First-principles data

Si DB with Si_2O backbonding near the Al2O3/Si(001) interface, 0.6 Å into the Si from interface 2, the lower (001) face of Si against Al2O3, total charge 0, reaction: Si• + NH3 → Si-NH2 + H / r2SCAN+rVV10 + transition-state theory with a kT/h prefactor (remark: one path at one site in one model; the bonds that change differ from those named; the released atom ends up bonded, not free; not checked against measurements) / log10 of the zero-point-corrected reverse rate per second (at 125 °C): 0.9 / log10 of the zero-point-corrected reverse rate per second (at 400 °C): 6.0